KNiTe3 [P63/mmc] was studied in r²SCAN+rVV10, where its energy of formation equals -0.39 eV/atom.
YMn2B2 [I4/mmm] was studied in r²SCAN, where its energy of formation equals -0.38 eV/atom.
AlOBr [Pmmn] was studied in r²SCAN+D4, where its energy of formation equals -2.37 eV/atom.
Pt3Tl2Sb [P-6m2] was studied in r²SCAN+rVV10, where its energy of formation equals -0.12 eV/atom.